Calculated properties

Task: estimate the RPBE//rev-vdW-DF2 result for the Langmuir–Hinshelwood step MoCl5* + B* → MoCl4* + BCl* on the (110) surface of Mo precovered with 23.2 B per nm² (cell cross-section 1.12 nm^2) (remark: the barrier may be too low, as DFT didn't follow the whole path; DFT didn't follow the whole path).
Answer: barrier height from the separately adsorbed reactants 0.59 eV

Q: What does rev-vdW-DF2 give for the reaction Ru(CH2CHCHCH2)(PhEt)* + O* → Ru(cyclo[C(CHCH3)CHCHCHCHCH])(CH2CHCHCH2)* + OH* on Ru(10-11) (PhEt: ethylbenzene) (remark: this method missed its lab check; the barrier may be far too high, as the path may not begin at the reactant's lowest pose)?
A: The barrier height from the separately adsorbed reactants is 1.56 eV.

Q: What does rev-vdW-DF2 give for the reaction Rh(acac)(CO)2* + H* → Rh(CO)2* + Hacac* on Rh(211) (Hacac: acetylacetone (enol), acac: acetylacetonate) (remark: this method missed its lab check)?
A: The barrier height from the separately adsorbed reactants is 0.82 eV.

Q: What does r²SCAN+rVV10//rev-vdW-DF2 give for H abstraction from CH3CH2OH* by Me-amd* yielding CH3CH2O* and HMe-amd* on the (111) surface of iridium (HMe-amd: N,N'-dimethylacetamidine, Me-amd: N,N'-dimethylacetamidinate) (remark: the same calculation in rev-vdW-DF2 missed its lab check)?
A: The barrier height from the separately adsorbed reactants is 0.33 eV.

Task: estimate the RPBE//rev-vdW-DF2 result for the CH3N(CH3)CHO* + O* → CH3N(CH3)CO* + OH* step on the (111) surface of Cu.
Answer: barrier height from the separately adsorbed reactants 0.88 eV

Q: What does rev-vdW-DF2 give for the CH3CH(CH2)NC(CH3)NCH(CH3)CH3* + O* → CH3CH(CH)NC(CH3)NCH(CH3)CH3* + OH* step on the (0001) surface of Co (remark: this method missed its lab check)?
A: The barrier height from the separately adsorbed reactants is 1.18 eV.